Simulation summary

DFT-HSE06 gives ordered HfGe0.5Si0.5O4 (space group #35) a V/N of 10 Å^3/atom.

DFT-HSE06 predicts that LaSc (space group #164) has a V/N of 31 Å^3/atom.

SevenNet-0 (machine-learned potential) predicts that ScSn2Y (space group #38) has a V/N of 26 Å^3/atom.

MACE-MPA-0 (machine-learned potential) predicts that HfTaNbRu3 (space group P4mm) has a V/N of 16 Å^3/atom.